Simulation summary

compound	symmetry	case	functional	remark	result
additional lanthanum atom in the amorphous La2O3 matrix	-	in charge state +3, EF = (E_VBM + E_CBM)/2, averaged over the most favourable site per cell	DD-PBE0 on r²SCAN geometries	not checked against measurements; a learned potential made the glass; the glass settled further in some cells	solution energy relative to an isolated La atom -9.95 eV
molybdenum mononitride	Pnma, #62	cobalt incorporated on the molybdenum sublattice	r²SCAN	not checked against measurements; the perfect host can distort, which makes this less sure	dissolution energy of Co with elemental bulk Co and Mo as reference states 1.22 eV
ruthenium monoaluminide	Pm-3m, #221	germanium incorporated on the aluminum sublattice, rich limits from the elemental reference phases or the onset of spontaneous vacancy formation, neglecting secondary compound phases	optB86b-vdW on r²SCAN geometries	not checked against measurements	Ge impurity formation energy in the Ru-rich limit, referenced to bulk Ge -0.81 eV; Ge impurity formation energy in the Al-rich limit, referenced to bulk Ge 0.45 eV
titanium disilicide	Fddd, #70	rhodium incorporated on the titanium sublattice	optB86b-vdW on r²SCAN geometries	not checked against measurements	dissolution energy of Rh with elemental bulk Rh and Ti as reference states 0.64 eV